Q: What does DFT (PBEsol) give for molybdenum ruthenium rhodium silicide (Mo2Ru3RhSi2) in #107 (remark: doubtful: the cell and its end members may not have kept one structure)?
A: The enthalpy of mixing ΔH_mix from the P4/mmm end members MoRu2Si and MoRh2Si is -18.40 meV/atom.

Q: What does r²SCAN+SOC give for molybdenum ruthenium rhodium silicide (MoRuRhSi) in #139 (remark: doubtful: the cell and its end members may not have kept one structure)?
A: The enthalpy of mixing ΔH_mix from the P4/mmm end members MoRu2Si and MoRh2Si is -27.86 meV/atom.

Q: What does DFT (PBEsol) give for molybdenum ruthenium rhodium silicide (Mo2RuRh3Si2) in #107 (remark: doubtful: the cell and its end members may not have kept one structure)?
A: The enthalpy of mixing ΔH_mix from the P4/mmm end members MoRu2Si and MoRh2Si is -20.80 meV/atom.